DFT results

indium gallium sulfide InGaS₂, 2D sheet
functional: PBE+D3
remark: doubtful
electron affinity: 4.5 eV

monoclinic Nb₃Ta₃C₂N₄ (space group C2)
functional: r2SCAN meta-GGA
computed band gap: 0.0 eV

cubic Mo₆PtAl intermetallic (space group Pm3̄), Ge_{Al}, 1/4 substitution
functional: DFT (PBEsol)
DOS within ~0.4 eV of EF: 0.629 states/eV per atom

InAlO3 (space group R3c)
functional: DFT (PBEsol)
elastic constant C44: 92.84 GPa
maximum phonon frequency at Γ (simulation cell): 674.9 cm-1
Poisson's ratio (Hill): 0.264
longitudinal wave velocity of the polycrystalline aggregate: 7.153 km/s
polycrystalline shear wave velocity: 4.049 km/s
elastic Debye temperature θD: 618.0 K

aluminum arsenide AlAs, (110)-oriented slab, around 10 Å in thickness
functional: DFT (PBE)
length of lattice vector a: 4.054 angstrom
b lattice parameter: 5.734 angstrom
nearest-neighbor distance averaged over all atoms: 2.464 angstrom
vertical height h between the lowest and highest atoms: 8.557 angstrom

rhombohedral TlLuPI (space group R3m), 2D sheet, 2 layers thick
functional: rev-vdW-DF2
nearest-neighbor distance averaged over all atoms: 2.862 angstrom
vertical height h between the lowest and highest atoms: 13.79 angstrom
average layer-to-layer distance: 8.593 angstrom

ZnCd2S3 (space group Cmc21)
functional: r2SCAN meta-GGA
remark: doubtful: it includes the strain energy of another functional's geometry
mixing energy relative to ZnS and CdS in the P63mc structure: 3.445 meV/atom

Y2BiO2 (space group I4/mmm), (101) surface, 3.7 Å film
functional: DFT-LDA
work function φ: 3.8 eV

orthorhombic WSiGe (space group Cmmm), (010) slab, d_slab = 4.0 Å
functional: DFT-LDA
E_surf: 2.2 J m⁻²

trigonal Zn₂Cd₂S₃Se (space group P3m1), V_{Cd}⁰ (site 1 of 2), 32-atom supercell, referenced to the pure elements
functional: PET-OMat-S (machine-learned potential)
energy of formation: 3.5 eV

TaN (space group P-62m), (10-10) surface, 12.0 Å film
functional: DFT (PBEsol)
E_surf: 3.0 J m⁻²

orthorhombic titanium niobium silicide TiNbSi₄ (space group Amm2)
functional: DFT (PBEsol)
enthalpy of formation: -0.6 eV/atom

orthorhombic copper bismuth sulfide CuBiS₂ (space group Pnma), (010) slab, d_slab = 9.7 Å
functional: PET-OMat-S (machine-learned potential)
E_surf: 0.3 J m⁻²

trigonal vanadium molybdenum nitride VMoN₂ (space group P3̄m1)
functional: DFT (PBEsol)
DOS within ~0.2 eV of EF: 0.465 states/eV per atom
⟨vF⟩: 5.011 10⁵ m/s

trigonal hafnium zirconium selenide Hf₄ZrSe₁₀ (space group P3̄m1)
functional: DFT (PBEsol)
remark: doubtful: it includes the strain energy of another functional's geometry
enthalpy of formation: -1.3 eV/atom

tetragonal strontium hafnium tantalum oxide Sr₃Hf₂TaO₉ (space group P4/mmm), Cl_{O} (site 2 of 4), 1/18 substitution
functional: vdW-DF-cx
remark: doubtful: the average over energy may be far from the value at the Fermi level itself, and can even change the other way
DOS within ~0.4 eV of EF: 0.152 states/eV per atom

Ir4Cd (space group R-3m), (10-11) surface, 9.5 Å film
functional: DFT (PBEsol)
work function φ: 4.9 eV

monoclinic PdNi₅ intermetallic (space group C2/m), (100) slab, d_slab = 11.3 Å
functional: DFT (PBEsol)
E_surf: 2.5 J m⁻²

GaAl2P2As (space group Imm2), (010) surface, 7.8 Å film
functional: r2SCAN meta-GGA
electron affinity: 4.2 eV

orthorhombic cadmium zinc oxide CdZnO₂ (space group Pmn2₁), (010) slab, d_slab = 12.2 Å
functional: DFT (PBEsol)
work function φ: 5.6 eV

Si3Ge (space group Imm2), (010) surface, 19.3 Å film, hydrogen-capped
functional: DFT (PBE)
surface formation energy with respect to the bulk and H₂ molecules: 0.196 J m⁻²

Sb₂Te₃, 2D sheet
functional: HSE06 hybrid DFT
electron affinity: 4.3 eV

barium tin oxide Ba₂SnO₄, (001)-oriented slab, thickness of about 13 Å, with substitution of the outermost Ba by Pb
functional: HSE06 hybrid DFT
electron affinity: 2.4 eV

orthorhombic titanium tungsten molybdenum silicide Ti₂WMoSi₄ (space group Pmm2), Pb_{Ti} (next to 6 Si, 2 Ti and 4 W), 1/8 substitution
functional: DFT (PBEsol)
substitution energy: 4.6 eV